Simulation summary

compound & case & method & remark & wall energy [mJ/m²] & DW motion barrier for a uniform one-step displacement of the whole wall, O confined to its cation tetrahedron [mJ/m²] \\
\hline
the 180° domain wall on (010) in polar orthorhombic (Pca21) ZrO2 & with the tetragonal pattern kept and the polar layers in register, strained across the polar axis by 0% along a and -3% along b & LDA on r2SCAN+rVV10 geometries & not checked against measurements & 450.9 & 0.0 \\